Simulation summary

* Fe3PtPd2 (Pmmm, no. 47), (110) slab, 6.5 Å thick: r²SCAN work function 4.80 eV
* Zr4InN3 (P63/mmc), neutral N vacancy (site 1 of 2), 48-atom cell, from the pure elements: LDA (remark: doubtful: it includes the strain energy of another functional's geometry) formation energy 4.18 eV
* FePd2Au (P4/mmm, no. 123), Mn-for-Fe substitution, 1 out of 8: PBEsol density of states within about 0.4 eV of the Fermi level 0.706 states/eV per atom, spin polarisation near the Fermi level -46.83 %, net spin moment of the cell 29.61 μB, largest spin moment on one atom 3.694 μB
* V2Ru (P-3m1, no. 164), (11-20) slab, 8.4 Å thick: PBEsol density of states within about 0.2 eV of the Fermi level 1.013 states/eV per atom